First-principles data

rev-vdW-DF2 + harmonic transition-state theory gives O migration toward the interior of rhodium at its stepped (211) surface (adsorbed oxygen at 5.6 atoms per nm² (4 per cell), only the most loosely bound atom below the surface, moving from its most favorable site at most 2.15 Å deep to the most favorable one between 2.15 and 4.3 Å deep) (remark: not checked against measurements) a log10 of the rate constant in s⁻¹ (200 °C) of -7.7, a log10 of the rate constant in s⁻¹ (300 °C) of -4.1 and a log10 of the rate constant in s⁻¹ (400 °C) of -1.5.